Computed values

## Hf3Os4Ga2 in I4/mmm
r2SCAN results
rigidity modulus: 135 GPa
modulus of elasticity: 338 GPa

## Y2MgRe3 in P63/mmc
r2SCAN results
ΔE_f: -0.10 eV per atom